| compound | system | theory | remark | Et − Ev (+1/-1), Si0.5Ge0.5 [eV] |
|---|---|---|---|---|
| an O vacancy with added H near the interface of SiO2 on relaxed Si0.5Ge0.5(001) | 0.0 Å into the amorphous SiO2 from interface 1 | HSE | one site in one model; this method missed its lab check | 0.38 |